Calculated properties

We ran hybrid DFT (HSE06) on Mo<sub>5</sub>RuPtAl (space group Pmm2, #25) and found that its calculated band gap is 0.00 eV.

We ran hybrid DFT (HSE06) on Al<sub>2</sub>Tl<sub>2</sub>SSe<sub>3</sub> (space group P3m1, #156) and found that its calculated band gap is 0.33 eV.

When CuCl<sub>3</sub> (space group C2/m, #12) (uniaxial strain ε = -3.6% along [001]) is calculated with r2SCAN+D3(BJ), the highest zone-centre vibration of the computed cell is 300.9 cm⁻¹, the largest spin moment on one atom is 0.778 μB, the energy relative to the unstrained cell is 2.245 meV/atom and the uniaxial stress, positive in tension is -0.964 GPa.

When TiNiCuAl (space group F-43m, #216) (under 4 GPa pressure) is calculated with hybrid DFT (HSE06), the calculated band gap is 0.00 eV.

When beta-Y<sub>2</sub>Si<sub>2</sub>O<sub>7</sub> (space group C2/m, #12) ((100) in-plane biaxial strain of -0.75%) is calculated with hybrid DFT (HSE06), the calculated band gap is 6.58 eV.

We ran DFT-PBEsol on V<sub>6</sub>Sn<sub>2</sub>O (space group Fm-3m, #225) and found that its volume is 13.6 Å³ per atom.

When WMoRu<sub>5</sub>Ag (space group Amm2, #38) is calculated with hybrid DFT (HSE06) (remark: doubtful: it includes the strain energy of another functional's geometry), the formation energy is 0.15 eV per atom.

We ran PET-OMat-S (machine-learned potential) on ScZnAlO<sub>4</sub> (space group R3m, #160) ([0001] axis strained by -3.6%, remaining dimensions unchanged) and found that its energy relative to the unstrained cell is 13.45 meV/atom and its uniaxial stress, positive in tension is -11.00 GPa.

When ScAgSnS<sub>3</sub> (space group Cmc2<sub>1</sub>, #36) is calculated with r2SCAN+rVV10, the calculated band gap is 1.05 eV.

When CdMoF<sub>6</sub> (space group R-3, #148) (cell parameters taken from ZnMoF<sub>6</sub>) is calculated with DFT-PBEsol, the density of states within about 0.2 eV of the Fermi level is 0.893 states/eV per atom, the spin polarisation near the Fermi level is 100 % and the largest spin moment on one atom is 1.224 μB.

When Ca<sub>2</sub>TiGeO<sub>6</sub> (space group Fm-3m, #225) is calculated with HSE06+BSE, the binding energy of the lowest direct exciton is 0.650 eV and the refractive index at 589 nm with excitons is 2.255.

When SrZrCu<sub>2</sub> (space group P4/mmm, #123) is calculated with DFT (r2SCAN), the resistivity times mean free path, ρλ (in the basal plane) is 10.30 10⁻¹⁶ Ω m² and the resistivity times mean free path, ρλ (along c) is 35.94 10⁻¹⁶ Ω m².

When Y<sub>2</sub>Sc<sub>2</sub>CSb<sub>2</sub> (space group I4/mmm, #139) is calculated with hybrid DFT (HSE06) (remark: doubtful: it includes the strain energy of another functional's geometry), the formation energy is -1.11 eV per atom.

We ran DFT (r2SCAN) on ScNbMoGa (space group P4mm, #99) ((110) in-plane biaxial strain of +1%) and found that its lowest optical phonon at the zone centre (negative if imaginary) is 106.0 cm⁻¹.

We ran DFT (r2SCAN) on wurtzite BeTe and found that its density is 4.996 g/cm³, its mean distance to the nearest neighbour is 2.450 Å, its lattice constant a is 3.989 Å, its lattice constant c is 6.590 Å and its shortest distance from Be to another atom is 2.450 Å. Measurements on BeTe (F-43m) find a density of 5.09 g/cm³.

We ran r2SCAN+rVV10 on Mg3Au2Cu (space group Cmmm) (on the lattice of Mg3Ir2Cu) and found that its density of states within about 0.2 eV of the Fermi level is 0.249 states/eV per atom.